Computed values

The etch step *NH + HF(g) → F (on 1 Ti) + *NH-H (HF splitting its H-F bond; once the site has reacted with 1 HF) on clean TiN(100) surface (1.16 nm² slab cell) was studied in r2SCAN+rVV10, where its Bader charge of the reacting Ti atom in the activated complex equals 1.90 e, its Bader charge of the reacting N atom in the activated complex equals -1.70 e, its Bader charge of the reacting F atom in the activated complex equals -0.75 e and its Bader charge of the reacting H atom in the activated complex equals 0.60 e. Within r2SCAN+rVV10, the reaction Si(nPr)(OMe)3 → C6H15O3Si* + H* (by C-H scission; Si(nPr)(OMe)3 = trimethoxy(propyl)silane) on bare C54-TiSi2(001) slab (in-plane cell area 1.57 nm²) (remark: the slab has a lower form) is found to have a qB(reacting Ti, TS) from Bader charge analysis of 1.39 e, a qB(reacting Si, TS) from Bader charge analysis of -0.19 e, a qB(reacting C, TS) from Bader charge analysis of -0.27 e and a qB(reacting H, TS) from Bader charge analysis of -0.38 e. Within r2SCAN+rVV10, the etch step CH3Cl(g) → CH3 (on 1 O) + Cl (on 1 Ti) (CH3Cl breaking its C-Cl bond) on bare anatase TiO2 (001) slab (1.28 nm² slab cell) is found to have a Bader charge of the reacting Ti atom in the activated complex of 2.29 e, a Bader charge of the reacting O atom in the activated complex of -1.08 e, a Bader charge of the reacting C atom in the activated complex of 0.13 e and a Bader charge of the reacting Cl atom in the activated complex of -0.50 e.